Simulation summary

TaWGe (space group P-62m, #189), (10-10) surface, 18.3 Å film / optB88-vdW / work function: 4.7 eV
VCo$_{3}$Ga$_{2}$ (space group P4/mmm, #123), (110) surface, 7.6 Å film / DFT (PBEsol) / work function: 4.7 eV